Calculated properties

1. gamma-NaAsSe₂: r2SCAN+rVV10 stiffness matrix element C44 5.4 GPa, stiffness matrix element C55 5.4 GPa, stiffness matrix element C66 5.8 GPa, stiffness matrix element C15 0.6 GPa, stiffness matrix element C25 0.3 GPa, stiffness matrix element C35 0.9 GPa
2. MnPd₆Sb [P4/mmm, no. 123]: r²SCAN magnetic moment per atom 0.00 μ_B/atom
3. Na₄PmTb₃Te₈ [R3̄m, no. 166]: r2SCAN+rVV10 shifted to the HSE06 gap long-wavelength refractive index 2.64, electronic contribution to the dielectric constant 6.97, optical constant n at 589 nm 3.01, birefringence Δn at long wavelengths 0.179, birefringence Δn at 589 nm 0.337, optical absorption edge at 1 μm⁻¹ (direct transitions only) 2.77 eV
4. LuTe₃ [Cmcm, no. 63]: r2SCAN+rVV10 absorptive part of the interband relative permittivity at 3 eV 6.7, absorptive part of the interband relative permittivity at 5 eV 12
5. D024 HfPt₃ [P6₃/mmc, no. 194]: r²SCAN ⟨ε_2^inter⟩ (800–2500 nm) 22
6. K4SrPu3O12 [Im-3m]: HSE06 calculated band gap E_g 2.06 eV
7. Sr₂AlGe [Amm2, no. 38]: r²SCAN L* (CIELAB colour) 70, redness (a*) 7, yellowness (b*) -3, C* 8
8. NiCoSb2S2 [P21]: r²SCAN resistivity–mean free path product along the worst axis 80.1 ×10⁻¹⁶ Ω m², current spin polarisation P 100 %
9. Y₃TeO₇ [Cmcm, no. 63]: r²SCAN mean atoms-in-molecules (AIM) charge on Y 2.26 e, mean atoms-in-molecules (AIM) charge on Te 2.86 e, mean atoms-in-molecules (AIM) charge on O -1.38 e
10. BaAlSi [P6̄m2, no. 187]: r²SCAN stiffness matrix element C11 122 GPa, stiffness matrix element C12 31.6 GPa, stiffness matrix element C13 22.2 GPa, stiffness matrix element C33 82.6 GPa, stiffness matrix element C44 38.0 GPa
11. HfNbIr₂ [P4/mmm, no. 123]: r²SCAN wavelength of the dip in reflectivity 710 nm, R_min at the reflectivity dip 47 %
12. Mn2AsTe [P-6m2]: r²SCAN resistivity–mean free path product along the worst axis 44.9 ×10⁻¹⁶ Ω m²